Simulation summary

densified amorphous SiO2, one H2O molecule, at one cell's bottleneck, in a ring of 10 Si and 10 O atoms, centred 1.53 Å from the nearest atom of the undisturbed glass, closest contact H to O 1.48 Å by transition-state theory on r2SCAN+rVV10 (remark: not checked against measurements; the glass is a bond-switching model; a lower path may be missing; uncertain by an order of magnitude or more; a real film may be far more permeable) -> log10 of the permeability in mol/(m s Pa) (that cell's, dilute gas, 200 °C) -25.6, log10 of the permeability in mol/(m s Pa) (that cell's, dilute gas, 400 °C) -22.9, log10 of the permeability in mol/(m s Pa) (that cell's, dilute gas, 900 °C) -20.0